Computed values

| compound | space group | method | result |
|---|---|---|---|
| YAlC | No. 63 | r²SCAN | resistivity at 300 K of a square wire 8 nm wide in r2SCAN 40.4 μΩ cm |
| Pt$_{4}$ZnAlSi | No. 123 | r²SCAN | resistivity at 300 K of a square wire 8 nm wide in r2SCAN 11.7 μΩ cm |
| PdTe2 | P-3m1 | r²SCAN | resistivity at 300 K of a square wire 8 nm wide in r2SCAN 39.8 μΩ cm |
| Ac$_{4}$As$_{3}$Br | No. 221 | r²SCAN | resistivity at 300 K of a square wire 8 nm wide in r2SCAN 51.3 μΩ cm |
| NiZnAs | F-43m | r²SCAN | resistivity at 300 K of a square wire 8 nm wide in r2SCAN 27.8 μΩ cm |
| CaRuGe | P4/nmm | r²SCAN | resistivity at 300 K of a square wire 8 nm wide in r2SCAN 56.2 μΩ cm |
| LaIrSi2 | Cmcm | r²SCAN | resistivity at 300 K of a square wire 8 nm wide in r2SCAN 30.3 μΩ cm |
| rock-salt scandium monoantimonide | - | r²SCAN | resistivity at 300 K of a square wire 8 nm wide in r2SCAN 62.7 μΩ cm |
| ytterbium trialuminide | No. 221 | r²SCAN | resistivity at 300 K of a square wire 8 nm wide in r2SCAN 30.2 μΩ cm |
| LiPtH$_{2}$ | No. 123 | r²SCAN | resistivity at 300 K of a square wire 8 nm wide in r2SCAN 7.1 μΩ cm |
| YPd$_{2}$Be$_{2}$ | No. 139 | r²SCAN | resistivity at 300 K of a square wire 8 nm wide in r2SCAN 23.3 μΩ cm |
| ZrTaNi6 | P-6m2 | r²SCAN | resistivity at 300 K of a square wire 8 nm wide in r2SCAN 28.3 μΩ cm |
| epsilon-tantalum(III) nitride | No. 189 | r²SCAN | resistivity at 300 K of a square wire 8 nm wide in r2SCAN 30.8 μΩ cm |
| NbSiP | No. 129 | r²SCAN | resistivity at 300 K of a square wire 8 nm wide in r2SCAN 89.7 μΩ cm |
| ThSb2 | I4/mmm | r²SCAN | resistivity at 300 K of a square wire 8 nm wide in r2SCAN 46.5 μΩ cm |
| LiRuAs | P4/nmm | r²SCAN | resistivity at 300 K of a square wire 8 nm wide in r2SCAN 30.9 μΩ cm |
| Ba$_{2}$Pd | No. 166 | r²SCAN | resistivity at 300 K of a square wire 8 nm wide in r2SCAN 73.7 μΩ cm |
| Heusler Ni$_{2}$ZrIn | No. 225 | r²SCAN | resistivity at 300 K of a square wire 8 nm wide in r2SCAN 52.9 μΩ cm |
| LaYAu$_{2}$ | No. 38 | r²SCAN | resistivity at 300 K of a square wire 8 nm wide in r2SCAN 42.2 μΩ cm |
| Ca2Pd3 | Immm | r²SCAN | resistivity at 300 K of a square wire 8 nm wide in r2SCAN 27.1 μΩ cm |
| RbIrP | No. 129 | r²SCAN | resistivity at 300 K of a square wire 8 nm wide in r2SCAN 37.3 μΩ cm |
| MgIr4Al3 | Im-3m | r²SCAN | resistivity at 300 K of a square wire 8 nm wide in r2SCAN 15.4 μΩ cm; thermal conductivity of the electrons at 300 K 451 W/(m K) |
| Zr2CS MAX phase | P63/mmc | r²SCAN | resistivity at 300 K of a square wire 8 nm wide in r2SCAN 37.6 μΩ cm; product of density and phonon-limited resistivity at 300 K 97.8 μΩ cm g/cm³ |
| V3MoP4 | P-6m2 | r²SCAN | resistivity at 300 K of a square wire 8 nm wide in r2SCAN 40.4 μΩ cm |